First-principles data

Q: What does HSE06+D3(BJ) give for PtZrSSe3 (P3m1) (under biaxial strain of +2.25% in the (0001) plane)?
A: The theoretical band gap Eg is 0.20 eV.

Task: estimate the MS-B86bl result for NbNi2Al intermetallic (P4/mmm).
Answer: mean atomic volume 12.9 Å³ per atom